With HSE, we obtain for the C-K pair (C_Si–Kᵢ) in alpha-quartz SiO₂ (charge 0, spin 1/2, about C1 symmetry, nucleus: Si with 4 O at 1.59 to 1.64 Å, 2.74 Å from the atom with the most spin) an integrated spin magnetization in the atom's Voronoi volume of 0.004 electrons, an integrated s spin density inside the atomic PAW sphere of 0.001 electrons, a Np↑ − Np↓ in the atom's PAW sphere of 0.002 electrons and a d contribution to the site's PAW-sphere spin magnetisation of 0.001 electrons.
Calculations on a Cl atom (in Cl4Mo; bonded to Mo) of reacted MoCl5 (split into Cl4Mo (on Ir and O) and Cl (on Ir)) on O-covered Ir(111) (0.25 ML, fcc sites, 2×2) (adsorbate coverage of 0.98 per nm²) with r2SCAN+rVV10 (remark: other products may be lower) yield a Cl-Mo bond distance of 2.31 Å and a height above the topmost non-hydrogen atom of the adsorbate-free surface of 3.3 Å.
With rev-vdW-DF2//r2SCAN+rVV10, we obtain for the etch step (*NH)2(*O)Si(OH) + HF(g) + NH3(g) → (*NH)(*O)SiF(OH) + *NH2 + NH3(g) (HF breaking the Si-N back bond, with NH3 as the proton's relay) on a-Si₂N₂O slab carrying 1.7 NH₂, 3.4 OH and 3.4 NH per nm² of surface (Si site with initial bond lengths Si-O 1.62, 1.66 Å and Si-N 1.70, 1.73 Å, breaking the 1.73 Å bond, 1.18 nm² cell) (remark: not checked against measurements; a proton is already shared or passed in the adsorbed state; one patch of a glass that a learned potential made; one site of one small amorphous model; the surface is metastable, as it has a lower form) an E(slab with both reactants co-adsorbed) − E(slab) − ΣE(isolated molecules) of -1.79 eV.
With ωB97X-D3(BJ), we obtain for the vapor-phase conversion of Ti(CH₃)Br₃ and Al(CH₃)₃ into Ti(CH₃)₂Br₂ and Al(CH₃)₂Br by exchange of ligands a length of the newly formed Ti–C bond in the first product of 2.02 Å, a MBO(Ti–C) for the new bond in the first product of 1.19, a q_Ti (Hirshfeld, product 1) of 0.43 e, a length of the newly formed Al–Br bond in the second product of 2.27 Å, a BO_Mayer(Al–Br) of the new bond in product 2 of 1.12 and a Hirshfeld charge on Al in the second product of 0.55 e.
Calculations on the band of the bend of OH bonded to Ga and In (the lower in wavenumber of 2 such; one mode per cell) at the reacting site before the step O-AlCl2* + H2O → O-AlCl(OH)* + HCl (earlier: AlCl3 monomer binds at O-H and loses Cl as HCl) on amorphous InGaZnO₄ with a surface OH density of 6.9 nm⁻² (lateral cell size 1.2 nm²) with r2SCAN+rVV10 (remark: not checked against measurements; one small patch, and a learned potential made the glass) yield an out-of-plane IR intensity per cell of 1.0 km/mol.
Calculations on a 3-atom W cluster on bare monoclinic WO3(001) (lowest form found, unreacted with the surface) with r2SCAN+rVV10 (remark: this method missed its lab check; may include a change of the surface itself; an atom lies within the surface; includes the cost of raising sunken adatoms to the surface; rests on an intact structure that is metastable against reacting with the surface) yield a per-atom dissociation energy of the supported cluster into isolated adatoms of -0.53 eV and an energy cost of splitting off one atom as an isolated adatom of -0.31 eV.
With ωB97X-D3(BJ), we obtain for the reactant complex of the gas-phase protolysis ScBr3 + (CH3)3CNH2 → Sc((CH3)3CNH)Br2 + HBr (singlet) a S_rel (298 K, 1 bar, separated reactants as zero) of -167.0 J/(mol K) and a total Hirshfeld charge of the reactant 1 fragment of -0.34 e.
Calculations on combined attack by H₃PO₄(aq) and H₃O⁺(aq) on the SiON model cluster Si(OSiH₃)(NH₂)₂-NHSiH₃ with rupture of the Si–N bond (associative reaction path, 1 M etchant as a preformed complex, 3 added explicit waters) with ωB97M-V/C-PCM//B3LYP-D4 (remark: this method missed its lab check) yield a relative free energy ΔG of the adduct INT3 at 25 °C with the separated reactants as reference of -63.0 kJ mol⁻¹, a fourth transition-state free energy with respect to infinitely separated reactants (silicon–oxygen bond cleavage, 25 °C) of -39.1 kJ mol⁻¹, a G(INT4, adduct) − G(separated reactants) at 25 °C of -57.1 kJ mol⁻¹, a free energy of the fifth transition state (hydrogen transfer) with respect to the isolated reactants at 25 °C of -53.2 kJ mol⁻¹, a relative Gibbs energy of intermediate 5 (adduct, 25 °C, separated reactants = 0) of -52.4 kJ mol⁻¹ and a Gibbs energy of the sixth transition state relative to the separated reactants (Si-O forms, 25 °C) of -21.9 kJ/mol.